First-principles data

compound; space group; case; method; remark; defect formation energy [eV]
TaW2SnS8; #44; neutral F interstitial defect, 24-atom host supercell, chemical potentials taken from the elemental phases; HSE; doubtful: it includes the strain energy of another functional's geometry; -1.7
MnNiSe2O8; P-3m1; neutral Mn-on-Se antisite, 36-atom cell, from the pure elements; AM05; "not the ground state; doubtful: it includes the strain energy of another functional's geometry"; -2.8
Sc3Ni7B2; C2/m; neutral Ni vacancy (12-fold site), 36-atom cell, from the pure elements; PET-OMat-S (machine-learned potential); -; 2.4
Al4As3Sb; Amm2; neutral Al vacancy (site 2 of 5), 48-atom cell, from the pure elements; HSE; doubtful: it includes the strain energy of another functional's geometry; 3.8
ScCuIn; #157; neutral antisite In on the Sc sublattice, 27-atom host supercell, chemical potentials taken from the elemental phases; HSE; doubtful: it includes the strain energy of another functional's geometry; 1.4
ordered Sn0.5Ge0.5Si2N4; #82; neutral interstitial Si, 56-atom host supercell, chemical potentials taken from the elemental phases; WC; doubtful: it includes the strain energy of another functional's geometry; 5.4
Y3Ir2Ga9; #12; neutral O interstitial defect, 28-atom host supercell, chemical potentials taken from the elemental phases; HSE; doubtful: it includes the strain energy of another functional's geometry; -2.0
Mo8Ga40Ge; R-3; neutral Ga vacancy (site 7 of 8), 49-atom cell, from the pure elements; GGA-PBEsol; -; 1.3
ordered GeS0.5Se0.25Te0.25; #160; neutral antisite Ge on the S sublattice (site 1 of 2), 32-atom host supercell, chemical potentials taken from the elemental phases; GGA-PBEsol; doubtful: it relaxed to a cell whose proportions differ from the given one's by over 8%; 1.5
ordered InP0.25As0.25Sb0.5; #121; neutral As-site vacancy, 32-atom host supercell, chemical potentials taken from the elemental phases; AM05; doubtful: it includes the strain energy of another functional's geometry; 2.2
ZrMoN2; #157; neutral antisite Zr on the Mo sublattice (6-fold site), 36-atom host supercell, chemical potentials taken from the elemental phases; HSE; doubtful: it includes the strain energy of another functional's geometry; -2.7
YNb2Al4; I4/mmm; neutral Y-on-Al antisite, 28-atom cell, from the pure elements; PET-MAD-S 1.6 (machine-learned potential); -; 2.7